First-principles data

Calculations on Cs₂CuBiF₆ (Fm3̄m, cubic) with DFT (r2SCAN) yield a hole mass (harmonic mean over directions) of 1.359 m_e.
With PET-MAD-S 1.6 (machine-learned potential), we obtain for a 2D sheet of arsenic triselenide (uniaxial strain of -1.6% parallel to the shortest primitive vector) (remark: doubtful: it relaxed to a cell whose proportions differ from the given one's by over 8%; without LO-TO splitting) a highest zone-center phonon frequency of 285 cm⁻¹.
With MACE-MPA-0 (machine-learned potential), we obtain for HgZn₅S₅Te (P3m1, trigonal) a volume of 22.3 Å³ per atom.
With DFT (LDA), we obtain for CuZr (R-3m) a density of states within about 0.2 eV of the Fermi level of 1.047 states/eV per atom and a mean Fermi velocity of 4.006 10⁵ m/s.